gas-phase protolysis Cu(hfac)(vtms) + HI → Cu(vtms)I + Hhfac, Hhfac: hexafluoroacetylacetone (enol), hfac: hexafluoroacetylacetonate, vtms: vinyltrimethylsilane, SiC5H12; PBE0-D3(BJ)//ωB97X-D3(BJ) (remark: the same calculation in ωB97M-V missed its lab check on transition metals' reaction enthalpies); enthalpy change from reactants to products at 298 K: -16.6 kJ/mol